Simulation summary

formula	symmetry	system	functional	result
orthorhombic BaSi2	Pnma	at 300 K	r2SCAN meta-GGA	ω at 50% κph accumulation 31 cm^-1; ω at 90% κph accumulation 77 cm^-1
orthorhombic Na3AgO2	Ibam, No. 72	-	r2SCAN meta-GGA	frequency of the highest polar LO mode 548 cm^-1
rhombohedral AlCrO3	R-3, No. 148	-	r²SCAN+U	F_vib(50 K) 86 meV/atom; F_vib(100 K) 86 meV/atom; F_vib(200 K) 82 meV/atom; F_vib(298 K) 73 meV/atom; F_vib(600 K) 13 meV/atom; F_vib(1000 K) -120 meV/atom
monoclinic ordered MgSiAs1.5P0.5	C2, No. 5	-	r²SCAN + spin-orbit coupling	undoped electrical conductivity over relaxation time along the best-conducting direction at 900 K 0.00046 ×10¹⁸ per Ω m s; electrical conductivity divided by relaxation time (undoped, second-best conducting axis, 900 K) 0.00044 ×10¹⁸ per Ω m s; smallest principal value of intrinsic σ/τ at 900 K 0.00043 ×10¹⁸ per Ω m s
Sr2LuNbO6	P21/c	-	HSE06 hybrid DFT	optical permittivity ε_opt 4.06; refractive index n 2.01; birefringence δ 0.008; electronic zero-frequency reflectivity R(0) 0.113; αe 16.6 Å³ per formula unit
orthorhombic BaAu2SnSe4	I222, No. 23	300 K	r²SCAN+rVV10	third-order force as a percentage of the second-order force for classical thermal displacements 22; percentage share of four-phonon interactions in the scattering of heat-conducting phonons 13; tunnelling contribution as a percentage of thermal conductivity 9
Aurivillius-phase SrBi2Ta2O9	Cmc2_1, No. 36	300 K	r2SCAN meta-GGA	median heat-carrier speed in the least thermally conductive direction 1.9 km/s; median lifetime of the phonons responsible for heat conduction along the hardest heat-flow direction 7.0 ps
monoclinic PtSe4	P2_1/c, No. 14	600 K	r²SCAN+rVV10	median heat-carrier speed in the least thermally conductive direction 1.4 km/s; median lifetime of the phonons responsible for heat conduction along the hardest heat-flow direction 25 ps